V3CS2 (space group R-3m) was studied in GGA-PBEsol, where its density equals 5.52 g/cm³, its energy above competing phases equals 28 meV/atom and its states at Fermi level equals 0.72 per eV per atom. Within r²SCAN, Cu3GeO5 (space group P2/m, No. 10) is found to have a volume of 10.2 Å³ per atom. MgB2C3 (space group C2/c, No. 15) was studied in HSE06, where its computed least direct gap equals 1.57 eV. LaNi2Au3Sb4 (space group Cm, No. 8) was studied in r2SCAN+rVV10, where its density equals 10.53 g/cm³, its energy above competing phases equals 67 meV/atom, its cohesive energy equals 4.08 eV/atom and its states at Fermi level equals 0.41 per eV per atom. Within GGA-PBEsol, the (10-14) surface of La2Rh3Ge (space group R-3m, No. 166) (remark: perhaps lowered by a distortion) is found to have a surface energy of 1.33 J/m². Within r2SCAN+rVV10, SrGePN3 (space group P21, No. 4) is found to have a net moment of 0.00 μB per atom. TlAuHfO5 (space group P4212, No. 90) was studied in r²SCAN, where its net moment equals 0.00 μB per atom. Pb2InGaTe5 (space group Pna21, No. 33) was studied in r2SCAN+rVV10, where its volume equals 34.8 Å³ per atom. Within r2SCAN+U, the (021) surface of α-MnSO4 is found to have a surface energy of 0.65 J/m². ZnBeSi2N4 (space group I-4, No. 82) was studied in r²SCAN, where its shear modulus equals 151 GPa and its Young's modulus equals 370 GPa. Within r²SCAN, CaFe2ScN3 (space group R3m, No. 160) is found to have a density of 4.84 g/cm³, an energy above competing phases of 133 meV/atom, a cohesive energy of 5.15 eV/atom and a states at Fermi level of 0.08 per eV per atom. Within r2SCAN+rVV10, Sb2SiSe5 (space group P-1, No. 2) is found to have a net moment of 0.00 μB per atom. Au2ZrOSe4 (space group P21/m, No. 11) was studied in r2SCAN+rVV10, where its density equals 7.62 g/cm³, its energy above competing phases equals 80 meV/atom and its cohesive energy equals 4.40 eV/atom. HfCrP (space group Pnma, No. 62) was studied in r²SCAN, where its density equals 9.75 g/cm³, its energy above competing phases equals 11 meV/atom, its cohesive energy equals 5.36 eV/atom and its states at Fermi level equals 0.25 per eV per atom. Within r²SCAN, Sc2RhO5 (space group R-3m, No. 166) is found to have a volume of 13.8 Å³ per atom. murdochite-type PbCu6O8 was studied in r2SCAN+U+rVV10, where its energy of formation equals -0.82 eV per atom.